DFT results

Crystal & Space group & Theory & Result \\
\hline
Rh$_2$LiGe & #225 & r²SCAN & closest Li–Rh contact distance 2.54 Å; closest Rh–Ge contact distance 2.54 Å \\
GaK$_3$Se$_3$ & #12 & r2SCAN+rVV10 & closest Ga–Se contact distance 2.36 Å; closest K–Se contact distance 3.12 Å \\
Ga$_3$MgBa$_2$ & #44 & r²SCAN & minimum Ga–Ga interatomic distance 2.56 Å; closest Mg–Ga contact distance 2.85 Å; closest Ba–Ga contact distance 3.54 Å \\
CuTlNaCl$_6$ & #5 & r2SCAN+U+rVV10 & closest Cu–Cl contact distance 2.31 Å; closest Tl–Cl contact distance 2.51 Å; closest Na–Cl contact distance 2.76 Å \\